Calculated properties

HSE06 gives In substituting for Ga (site 2 of 4) in Ga7NAs6 (I-4m2) (1 in 14) a theoretical largest eigenvalue gap in the neighborhood of the Fermi level of 0.831 eV and a theoretical HOMO-LUMO energy gap ΔEHL of 0.831 eV.
PBEsol gives NiCu2Sn2Sb2 (Cm) a crystal density of 8.083 g/cc, an average distance from each atom to its closest neighbor of 2.580 Å, a mean bond length at the Sn site for 6-fold coordination of 2.779 Å and a mean bond length at the Sb site for 6-fold coordination of 2.775 Å.